## Hf3ZrPd4Ge4 (Pm), +0.5% biaxial strain in the (001) plane
r2SCAN meta-GGA results
first-shell Hf bond distance (max.): 3.497 angstrom
relative change in the (001) interplanar spacing: -0.376 %

## TiHf2TaSi4 (Pmmm)
r2SCAN meta-GGA results
first-shell Hf bond distance (max.): 3.041 angstrom